Calculations on Ca7CuPt2O12 (C2) (at 600 K) with r2SCAN yield a lattice heat conductivity of 1.8 W m⁻¹ K⁻¹, a lattice thermal conductivity κ_pure of isotopically pure material of 1.8 W m⁻¹ K⁻¹, a κL at 100 nm grain size of 1.7 W m⁻¹ K⁻¹, a lattice component of thermal diffusivity of 0.58 mm²/s, a CV/V of 3.11 MJ/(m³ K) and a heat-capacity-weighted anharmonic phonon linewidth as a percentage of frequency of 5.9.

Calculations on BaCaV2O7 (Pnma) (at 300 K) with r2SCAN yield a lattice heat conductivity of 0.84 W m⁻¹ K⁻¹, a lattice thermal conductivity κ_pure of isotopically pure material of 0.85 W m⁻¹ K⁻¹, a κL at 100 nm grain size of 0.81 W m⁻¹ K⁻¹, a lattice component of thermal diffusivity of 0.41 mm²/s, a CV/V of 2.06 MJ/(m³ K) and a heat-capacity-weighted anharmonic phonon linewidth as a percentage of frequency of 6.4.